hybrid DFT (HSE06) predicts that the MnAlSi(001) surface (P4/nmm) (22.8-Å-thick slab) has a magnetic moment of 0.99 μB per atom.
DFT (PBEsol) predicts that Nb at the Ta position in a sheet of tantalum carbosulfide (1 of 14 replaced) has an E_vac − EF of 5.39 eV.
HISS predicts that the MgTl2SiTe4(100) surface (I-42m) (4.2-Å-thick slab) has a calculated Eg (direct) of 1.538 eV.
DFT (PBEsol) predicts that a neutral Te vacancy (site 5 of 6) in MgCdZn4Te6 (Pmm2) (24-atom cell, from the pure elements) has a defect formation energy of 2.81 eV.
hybrid DFT (HSE06) predicts that ScTlGeBr6 (P312) has a calculated VBM–CBM gap of 3.69 eV.
BEEF-vdW gives the (100) surface of Ti3Pd7 (C2/m) (20.6 Å film) (remark: doubtful: it includes the strain energy of another functional's geometry) a specific surface energy of 1.86 J/m2.
r2SCAN+SOC predicts that a neutral Zr vacancy (8-fold site) in Zr5Sn3C (P63/mcm) (36-atom cell, from the pure elements) (remark: doubtful: it includes the strain energy of another functional's geometry) has a defect formation energy of 1.82 eV.
DFT (PBEsol) gives Al at the Ga position in FeCo2Ga (Fm-3m) (1 of 8 replaced) a density of states within about 0.4 eV of the Fermi energy of 0.477 states/eV per atom, a spin polarization ratio near the Fermi energy of -8.16 %, a total spin moment per cell of 40.04 Bohr magnetons and a max. atomic spin moment ms of 2.781 Bohr magnetons.
DFT (PBEsol) gives InGa2P2Sb (Imm2) a compression modulus of 65 GPa.
TM gives Hf2ZrTiIr8Zn4 (Imm2) (remark: doubtful: it includes the strain energy of another functional's geometry) a ΔEf of -0.61 eV per atom.
BEEF-vdW predicts that the (110) surface of Sc5PdGa4 (P4/mmm) (9.4 Å film) has an E_vac − EF of 3.94 eV.
DFT (r2SCAN) gives Zr5Sb3P (P63/mcm) a density of states within about 0.4 eV of the Fermi energy of 0.542 states/eV per atom.
HSE12s predicts that Fe substituting for Co (10-fold site) in Co2Ni2GeSi3 (Pm) (1 in 8) has a density of states within about 0.4 eV of the Fermi energy of 0.166 states/eV per atom, a spin polarization ratio near the Fermi energy of 35.41 %, a total spin moment per cell of 8.948 Bohr magnetons and a max. atomic spin moment ms of 2.604 Bohr magnetons.
optB88-vdW predicts that the TaNb2Mo2Si10(010) surface (Fmmm) (8.0-Å-thick slab) (remark: doubtful: it includes the strain energy of another functional's geometry) has a specific surface energy of 1.94 J/m2.
DFT (r2SCAN) gives NaPd3Ge2 (Imma) a unit-cell edge length a of 7.294 angstrom, a b of 9.994 angstrom and a length of lattice vector c of 5.809 angstrom.
r2SCAN+SOC gives the (10-10) surface of LaPtPdIn (P63mc) (8.0 Å film) a density of states within about 0.2 eV of the Fermi energy of 0.558 states/eV per atom.